GGA-PBEsol run on yttrium titanium silicide YTiSi (space group P4/nmm), vanadium at the titanium position, 12.5% V doping finished: electronic DOS in a window of about ±0.4 eV centered on the Fermi energy = 1.061 states/eV per atom, near-E_F spin polarization = -1.23 %, M_tot per cell = 0.211 Bohr magnetons, maximum spin magnetic moment on a single atom = 0.175 Bohr magnetons
GGA-PBEsol run on B20 nickel monosilicide, germanium at the silicon position, 6.25% Ge doping finished: electronic DOS in a window of about ±0.4 eV centered on the Fermi energy = 0.366 states/eV per atom